Simulation summary

## GeSiO4 (No. 31), (100) slab, 8.4 Å film
HSE06@PBE results
electron affinity: 5.3 eV

## Ga3Al2P4As (No. 160), (11-20) slab, 7.9 Å film
BLYP results
electron affinity: 3.6 eV